{"compound": "tetragonal AgPN2", "space_group": "I-42d, #122", "system": "at 8 GPa", "method": "ωB97X", "theoretical bandgap [eV]": 8.73}
{"compound": "zinc-blende GaSb", "space_group": "F-43m", "system": "+1.2% shear strain between [001] and [110]", "method": "DFT-r2SCAN", "theoretical bandgap [eV]": 0.37, "measured": "unstrained GaSb (zincblende, F-43m): band gap 0.75 eV (300 K)"}